Calculated properties

Q: What does r2SCAN+rVV10 give for the reaction N-Zr(C5H5)(NMe2)2* + NH3 + NH3 → N-Zr(C5H5)(NH2)(NMe2)* + HNMe2 + NH3 (co-reactant's ligand exchange; following N-H* + ZrCp(NMe2)3 → N-Zr(C5H5)(NMe2)2* + HNMe2; the grafted Zr is bonded to one NH of the surface) on β-Si3N4(0001) surface with 6.0 NH2/nm² and 6.0 NH/nm² (1.50 nm² surface cell)?
A: The length of the new Zr-N bond in the product is 2.06 Å.